Computed values

[r2SCAN+rVV10] IrLa4Te2S in P2/m: states at Fermi level with spin-orbit coupling = 0.66 per eV per atom
[r²SCAN] Pt2IrLi in Cmmm: mean interband ε2 from 800 to 2500 nm = 58